First-principles data

* Al2Sc in Fd-3m, jump of one host Sc atom into a neighboring Sc vacancy, 3.27 Å jump with fractional vector 0.25, 0.25, 0.25: DFT (PBEsol) (remark: not checked against measurements) activation barrier for the jump 0.90 eV
* cubic molybdenum (Mo) in Im3̄m, No. 229, jump of one matrix molybdenum atom into an adjacent vacant molybdenum site, jump vector (0.5, 0.5, 0.5) in fractional coordinates, jump length 2.73 Å: DFT (r2SCAN) (remark: not checked against measurements) activation barrier for the jump 1.41 eV
* cubic tungsten (W) in Im3̄m, No. 229, migration of a substitutional Ag impurity atom into a neighboring V_W, jump vector (0.5, 0.5, 0.5) in fractional coordinates, jump length 2.74 Å: DFT (PBEsol) (remark: not checked against measurements) activation barrier for the jump 0.62 eV
* orthorhombic dinickel silicide (Ni₂Si) in Pnma, No. 62, jump of one matrix nickel atom into an adjacent vacant nickel site, 2.54 Å hop, Δr = (-0.5, 0, -0.09) in fractional coordinates, from the Ni 4c site (NN Si, 2.32 Å) to a symmetry-equivalent site: DFT (r2SCAN) (remark: not checked against measurements) activation barrier for the jump 1.40 eV
* orthorhombic iridium monosilicide (IrSi) in Pnma, No. 62, jump of one matrix silicon atom into an adjacent vacant silicon site, jump vector (-0.5, 0, 0.37) in fractional coordinates, jump length 3.62 Å: DFT (PBEsol) (remark: not checked against measurements; the crystal distorts easily, so it may depend on the cell; may depend on the cell's size) activation barrier for the jump 2.41 eV
* ScSi in Cmcm, jump of one host Si atom into a neighboring Si vacancy, 3.99 Å jump with fractional vector -1, 0, 0: RPBE (remark: not checked against measurements; not relaxed in its magnetic state) activation barrier for the jump 3.67 eV
* hexagonal palladium silicide (Pd₂Si) in P6̄2m, No. 189, jump of one matrix silicon atom into an adjacent vacant silicon site, 3.5 Å hop between symmetry-equivalent Si sites (Wyckoff 1b), jump vector (0, 0, 1) in fractional coordinates: RPBE (remark: not checked against measurements; the crystal distorts easily, so it may depend on the cell; may depend on the cell's size; another atom leaves its site on the way) activation barrier for the jump 2.11 eV
* Cu in Fm-3m, jump of one solute Mn atom into a neighboring Cu vacancy, 2.53 Å jump with fractional vector 0, 0.5, 0.5: RPBE (remark: not checked against measurements) activation barrier for the jump 0.53 eV
* Al5Mo in R-3c, jump of one host Al atom into a neighboring Al vacancy, 2.71 Å jump with fractional vector 0.34, 0, 0.08, from the 12c Al site to the 18e Al site: DFT (r2SCAN) (remark: not checked against measurements) activation barrier for the jump 0.76 eV, energy barrier for the reverse jump 0.55 eV
* WSi2 in I4/mmm, jump of one host Si atom into a neighboring Si vacancy, 2.58 Å jump with fractional vector 0, 0, 0.33: RPBE (remark: not checked against measurements) activation barrier for the jump 1.15 eV
* trigonal Al₃Ni₂ in P3̄m1, No. 164, jump of one matrix aluminum atom into an adjacent vacant aluminum site, Al(2d) → equivalent Al(2d), d = 2.73 Å, jump vector (0.33, 0.67, -0.3) in units of a, b, c: DFT (PBEsol) (remark: not checked against measurements) activation barrier for the jump 0.54 eV
* orthorhombic hafnium disilicide (HfSi₂) in Cmcm, No. 63, jump of one matrix hafnium atom into an adjacent vacant hafnium site, jump vector (0, -0.21, -0.5) in fractional coordinates, jump length 3.58 Å: DFT (PBEsol) (remark: not checked against measurements; another atom leaves its site on the way) activation barrier for the jump 5.46 eV
* cubic gold (Au) in Fm3̄m, No. 225, migration of a substitutional Rh impurity atom into a neighboring V_Au, jump vector (0, 0.5, 0.5) in fractional coordinates, jump length 2.92 Å: RPBE (remark: not checked against measurements; may depend on the cell's size) activation barrier for the jump 1.07 eV
* cubic Al₂Lu in Fd3̄m, No. 227, jump of one matrix aluminum atom into an adjacent vacant aluminum site, jump vector (0.25, 0, 0.25) in fractional coordinates, jump length 2.72 Å: RPBE (remark: not checked against measurements) activation barrier for the jump 0.69 eV
* cubic triniobium aluminide (Nb₃Al) in Pm3̄n, No. 223, jump of one matrix niobium atom into an adjacent vacant niobium site, jump vector (0.5, 0, 0) in fractional coordinates, jump length 2.59 Å: DFT (r2SCAN) (remark: not checked against measurements; the lattice has imaginary phonons in one or more functionals) activation barrier for the jump 0.30 eV
* cubic silver (Ag) in Fm3̄m, No. 225, migration of a substitutional Re impurity atom into a neighboring V_Ag, jump vector (0, 0.5, 0.5) in fractional coordinates, jump length 2.9 Å: DFT (PBEsol) (remark: not checked against measurements; sensitive to the k-points; not relaxed in its magnetic state) activation barrier for the jump 1.17 eV
* orthorhombic Al₆Re in Cmcm, No. 63, jump of one matrix aluminum atom into an adjacent vacant aluminum site, Al(8e) → equivalent Al(8e), d = 2.66 Å, jump vector (0.35, 0, 0) in units of a, b, c: RPBE (remark: not checked against measurements) activation barrier for the jump 0.25 eV
* hexagonal ruthenium (Ru) in P6₃/mmc, No. 194, impurity-diffusion jump of one vanadium atom into a neighboring ruthenium vacancy, jump vector (0.33, 0.67, 0.5) in fractional coordinates, jump length 2.64 Å: DFT (r2SCAN) (remark: not checked against measurements) activation barrier for the jump 1.15 eV
* tetragonal copper dialuminide (CuAl₂) in I4/mcm, No. 140, jump of one matrix aluminum atom into an adjacent vacant aluminum site, jump vector (0.18, 0.18, -0.5) in fractional coordinates, jump length 2.85 Å: DFT (PBEsol) (remark: not checked against measurements) activation barrier for the jump 0.53 eV
* monoclinic AlCu in C2/m, No. 12, jump of one matrix copper atom into an adjacent vacant copper site, Cu(2a) → Cu(4i) jump, d = 2.54 Å, fractional displacement (0.11, 0, -0.23), 4i site with nearest neighbor Al at 2.49 Å, β = 125°: DFT (PBEsol) (remark: not checked against measurements) activation barrier for the jump 1.12 eV, energy barrier for the reverse jump 0.85 eV
* cubic iridium (Ir) in Fm3̄m, No. 225, migration of a substitutional Mo impurity atom into a neighboring V_Ir, jump vector (0, 0.5, 0.5) in fractional coordinates, jump length 2.72 Å: RPBE (remark: not checked against measurements; not relaxed in its magnetic state) activation barrier for the jump 2.70 eV
* LaSi2 in I41/amd, jump of one host La atom into a neighboring La vacancy, 4.07 Å jump with fractional vector 0, -0.5, 0.25: DFT (PBEsol) (remark: not checked against measurements) activation barrier for the jump 3.50 eV
* tetragonal titanium trialuminide (Al₃Ti) in I4/mmm, No. 139, jump of one matrix titanium atom into an adjacent vacant titanium site, D0_22 structure, jump vector (0, -1, 0) in fractional coordinates, jump length 3.83 Å: RPBE (remark: not checked against measurements; another atom leaves its site on the way) activation barrier for the jump 5.24 eV
* tetragonal niobium trialuminide (Al₃Nb) in I4/mmm, No. 139, jump of one matrix niobium atom into an adjacent vacant niobium site, D0_22 structure, jump vector (-1, 0, 0) in fractional coordinates, jump length 3.83 Å: DFT (r2SCAN) (remark: not checked against measurements; another atom leaves its site on the way) activation barrier for the jump 7.53 eV